Simulation summary

Formula & Symmetry & System & Functional & Remark & Result \\
\hline
Ta2Mo3Ni & R-3m & - & r2SCAN & - & mean atomic volume 15.8 Å³/atom \\
Ge2Si2C & R3m, no. 160 & +1.2% biaxial strain in the (0001) plane & r2SCAN & - & mean atomic volume 17.3 Å³/atom \\
VPd3Au2 & Cmmm, no. 65 & - & BEEF-vdW & not the ground state & electronic density of states near the Fermi level (within about 0.2 eV) 0.945 states/eV per atom; electron spin polarization in an energy window around EF 58.64 %; largest on-site spin moment 1.865 Bohr magnetons \\
Ti2CN4 & P-3m1 & - & PBEsol & - & CBM effective mass 1.18 mₑ \\
Y3SbSe2 & Immm & on the lattice of Y3SbTe2 & PBEsol & - & lowest zone-center optical phonon frequency (negative if imaginary) 61.80 1/cm \\
CsAgHgSe2 & I-4m2 & - & r²SCAN0 & - & calculated energy band gap 1.93 eV \\
VFeF6 & R-3, no. 148 & +2% biaxial strain in the (0001) plane, other dimensions held & HSE12 & doubtful: the cell's symmetry or starting geometry may have kept it from a lower structure & total energy per atom referenced to zero strain 6.867 meV per atom; average of the two in-plane principal stresses (tension taken as positive) -3.028 GPa \\
Rb2KAt3 & P-3m1, no. 164 & - & r2SCAN & - & formation enthalpy -1.75 eV/atom \\